DFT results

VRh in Cmmm, No. 65, (110) slab, top layer Rh, then V
functional: DFT (r2SCAN)
vacuum work function: 4.76 eV